Calculated properties

Formula	Space group	Case	Functional	Remark	Result
ordered Cd₀.₇₅Hg₀.₂₅S₀.₅Te₀.₅	R3m, No. 160	-	DFT-HSE06	-	computed band gap 0.49 eV
ordered ZnS₀.₂₅Se₀.₇₅	P3m1, No. 156	at p = 1.5 GPa	DFT-HSE06	-	lattice constant a 3.948 Å; lattice constant c 12.96 Å; density 5.035 g/cm³; mean distance to the nearest neighbour 2.404 Å; shortest distance from Se to its first shell of neighbours 2.434 Å; longest distance from Se to its first shell of neighbours 2.459 Å
Sr₂Ge₃Al₅	P4̄m2, No. 115	-	DFT-PBEsol	without LO-TO splitting	top optical phonon 324 cm-1
W₂MoS₅Te	P3m1, No. 156	-	HSE06+D3(BJ)	-	mean electron mass 0.39 m_e